Simulation summary

formula & symmetry & system & functional & magnetic moment [Bohr magnetons per atom] \\
\hline
IrCo$_3$Ni & Imm2 & +1% isotropic strain within the (010) plane & r²SCAN & 0.0 \\